Computed values

We ran transition-state theory on rev-vdW-DF2//r²SCAN+rVV10 (no better than guessing on published processes) on the initial uptake of bis(ethylcyclopentadienyl)ruthenium after the inhibitor butylamine (100 Pa; a full layer wherever it stays) on bare Ru(0001) versus methylated amorphous SiO$_{2}$ (a model of SiOCH), with 2.8 Si-CH$_{3}$ and 1.4 OH per nm² (precursor at 10 Pa) (remark: this method missed its lab check on sticking probabilities; first steps on ideal surfaces, not a film's selectivity; one patch of a glass that a learned potential made; the limits are for a further step that takes 1 s or no time; the slab may have a lower form; this approach missed its lab check on selectivity; uptake on Ru(0001) is rough; uptake on SiOCH may be too high) and found that its lower bound on the uptake rate on Ru(0001) relative to that on SiOCH at 150 °C, as log10 is 11.7 and its upper limit of log10 of the uptake rate on Ru(0001) over that on SiOCH at 150 °C is 14.7.